Calculated properties

Compound & Space group & Case & Functional & Remark & Result \\
\hline
α-quartz SiO2 & P3221 & interstitial B, charge +2, spin 1/2, about C1 symmetry, nucleus: O with 1 B at 1.52 Å and 2 Si at 1.70 to 1.75 Å, 1.52 Å from the atom with the most spin & DD-PBE0 on HSE06 geometries & this charge is never the stable one & isotropic hyperfine interaction with the oxygen-17 nucleus -46.3 MHz; ¹⁷O anisotropic hfi parameter (A∥ − a)/2 -8.28 MHz; ¹⁷O nuclear quadrupole coupling e²Qq/h 6.59 MHz; local spin population from Voronoi analysis 0.052 electrons \\
monoclinic HfO$_2$ & P2$_1$/c & point defect Fe$_{i}$, charge +1, spin 3/2, about Ci symmetry, nucleus: O with 1 Fe at 2.04 Å and 3 Hf at 2.12 to 2.16 Å, 2.04 Å from the atom with the most spin, mean of 2 alike & HSE06 & - & isotropic hyperfine interaction with the oxygen-17 nucleus -11.7 MHz; ¹⁷O anisotropic hfi parameter (A∥ − a)/2 -1.91 MHz; ¹⁷O nuclear quadrupole coupling e²Qq/h 1.68 MHz; η$_{EFG}$ 0.60; local spin population from Voronoi analysis 0.039 electrons; PAW-sphere s spin population of the atom 0.004 electrons \\